1. Al3Ni2 (P-3m1, No. 164), vacancy-mediated Cr diffusion, on the Al sublattice, in a pair with one Al vacancy: optB86b-vdW on r²SCAN geometries (remark: not checked against measurements) solute-vacancy binding energy (positive if they attract) 0.06 eV
2. reaction Ru(C6H6)(chd)* + O* → Ru(cyclo[CCHCHCHCHCH])(chd)* + OH* on Ru(10-11), chd: 1,3-cyclohexadiene: rev-vdW-DF2 (remark: this method missed its lab check) activation barrier from the separately adsorbed reactants 1.35 eV
3. Hf(HBr)NBr2* dissociation into HfNBr2* and HBr* on the Hf/N-terminated HfN(100) surface: harmonic transition-state theory on rev-vdW-DF2 (remark: this method missed its lab check on barriers; freeing the products takes more than this barrier; a reactant or product has no intact minimum) log10 of the forward rate constant in s⁻¹ (200 °C) 11.7, log10 of the forward rate constant in s⁻¹ (300 °C) 11.8, log10 of the forward rate constant in s⁻¹ (400 °C) 11.9
4. bare TiO2 anatase (101) surface, N atom (bonded to 2 C, and to Ti of the surface) of intact adsorbed pyridine, coverage = 0.86/nm2: PBEsol ΔSCF on r²SCAN+rVV10 geometries (remark: not checked against measurements) core-level N 1s binding-energy shift (relative to N bonded to 2 C in gaseous pyridine) 0.50 eV
5. amorphous In-Zn oxide (In:Zn = 5:1), O atom (neighbours In at 2.05 Å (which has 4 O), In at 2.15 Å (5 O), In at 2.25 Å (5 O), In at 2.38 Å (6 O); 2.63 Å from the defect) at an O vacancy (charge +2; the missing O was bonded to 2 In and 2 Zn; nearest metals Zn at 2.3 Å, In at 2.4 Å, In at 2.4 Å, Zn at 2.7 Å and In at 3.8 Å): LAK on r²SCAN geometries (remark: such values missed their lab check; a learned potential made the glass) quadrupole coupling C_Q of ¹⁷O -1.76 MHz, field-gradient asymmetry η 0.67
6. 4H-silicon carbide, Si_C-H_i, C_h site, net magnetic moment 1 μB at q = 0 and 0 μB at q = -1, not the lowest-energy form but a metastable one at q = -1: r²SCAN (remark: one charge is never the lowest (negative U); such values missed their lab check) relaxation energy (charge 0, from the geometry of charge -1) 0.75 eV, Huang Rhys factor (charge 0, from the geometry of charge -1) 9.1, effective phonon energy (charge 0, along the 0/-1 configuration coordinate) 79 meV, relaxation energy (charge -1, from the geometry of charge 0) 0.77 eV, Huang Rhys factor (charge -1, from the geometry of charge 0) 9.6, effective phonon energy (charge -1, along the 0/-1 configuration coordinate) 78 meV
7. vanadium aluminum carbide (P63/mmc, No. 194), O trapped at a vacancy of V, O neighboring 3 Al and 1 V, vacancy creation included, reference states: O2(g) for added O, elemental vanadium for removed V: r²SCAN (remark: not checked against measurements) solution energy (without zero-point energy) 0.03 eV, solution energy (with zero-point energy) 0.07 eV
8. Al7BN8 (Cm, No. 8), W_i, ordered alloy, chemical potentials referenced to the elemental phases: rev-vdW-DF2 with HSE06 band edges (remark: a lower state may be missing; not checked against measurements) formation energy with Fermi level in mid gap 5.14 eV, most stable charge with Fermi level in mid gap 0.00 e
9. B2H6 adsorbate on Si(111) with a complete Si–Cl termination layer, non-dissociative adsorption, θ = 0.87 nm⁻²: HSE06-D3//r²SCAN+rVV10 (remark: not checked against measurements) adsorption energy (negative if bound) -0.21 eV
10. wurtzite gallium(III) nitride, Si_Ga-F_i, defect charge 0, Cs point symmetry: RPBE at r²SCAN's lattice (remark: further local modes may be missing) bond length F-Si (at the defect) 1.810 Å
11. amorphous HfO2 with 6.7 OH per nm², Br atom (bonded to Si; accepting an H bond from O; one of 3 alike) of intact adsorbed SiBr4, coverage 0.84 per nm²: r²SCAN+rVV10 (remark: one small patch, and a learned potential made the glass; at best metastable, as a reacted form is lower) bond length Br-Si 2.42 Å, hydrogen-bond length from H to its acceptor (accepted from O) 2.41 Å, height above the adsorbate-free surface's top heavy atom 0.4 Å
12. an extra O atom in amorphous W64B20N16, mean over cells, most stable site half filled in equilibrium with ideal triplet O2 gas: PBEsol on rescaled r²SCAN geometries (remark: not checked against measurements; a most stable site has a host atom moved to another place, and a lower one may have been missed; a learned potential made the glass) log10 of the gas pressure in bar (25 °C) -80.8, log10 of the gas pressure in bar (100 °C) -62.6, log10 of the gas pressure in bar (400 °C) -30.5